Simulation summary

## bare m-ZrO2(-111) surface, reaction Zr* + 2 Zn(CH3)2(g) → [2 Zn in Zr's place]* + Zr(CH3)4(g) at a top Zr atom (originally bonded to 6 O), simulation cell with a 1.33 nm² cross-section parallel to the surface
r2SCAN+rVV10 results
remark: not checked against measurements
ΔE of the conversion reaction: 4.70 eV

## bare bixbyite-type Y2O3(111), reaction Y* + GeCl4(g) → [1 Ge in Y's place, with 1 Cl adsorbed]* + YCl3(g) at a top Y atom (originally bonded to 5 O), simulation cell with a 1.94 nm² cross-section parallel to the surface
rev-vdW-DF2//r2SCAN+rVV10 results
remark: not checked against measurements
ΔE of the conversion reaction: -0.39 eV

## bare MnO(100), reaction Mn* + AlCl3(g) → [1 Al in Mn's place, with 1 Cl adsorbed]* + MnCl2(g) at a top Mn atom (originally bonded to 5 O), 1.35 nm² cell
RPBE//r2SCAN+rVV10 results
remark: not checked against measurements
ΔE of the conversion reaction: -1.09 eV

## CaO (100) surface, no adsorbates, reaction Ca* + Ga(CH3)3(g) → [1 Ga in Ca's place, with 1 CH3 adsorbed]* + Ca(CH3)2(g) at a top Ca atom (originally bonded to 5 O), simulation cell with a 1.37 nm² cross-section parallel to the surface
r2SCAN+rVV10 results
remark: not checked against measurements
ΔE of the conversion reaction: 4.22 eV

## MgO (100) surface, no adsorbates, reaction Mg* + Zn(CH3)2(g) → [1 Zn in Mg's place]* + Mg(CH3)2(g) at a top Mg atom (originally bonded to 5 O), simulation cell with a 1.41 nm² cross-section parallel to the surface
rev-vdW-DF2//r2SCAN+rVV10 results
remark: not checked against measurements
ΔE of the conversion reaction: 2.98 eV

## NiO (100) surface, no adsorbates, reaction Ni* + B(CH3)3(g) → [1 B in Ni's place, with 1 CH3 adsorbed]* + Ni(CH3)2(g) at a top Ni atom (originally bonded to 5 O), simulation cell with a 1.38 nm² cross-section parallel to the surface
HSE06-D3(BJ)//r2SCAN+rVV10 results
remark: not checked against measurements; another spin state is close in energy
ΔE of the conversion reaction: 2.81 eV

## Cr2O3 (01-12) surface, no adsorbates, reaction Cr* + ZrCl4(g) → [1 Zr in Cr's place, with 1 Cl adsorbed]* + CrCl3(g) at a top Cr atom (originally bonded to 5 O), simulation cell with a 1.32 nm² cross-section parallel to the surface
RPBE//r2SCAN+rVV10 results
remark: not checked against measurements
ΔE of the conversion reaction: 0.00 eV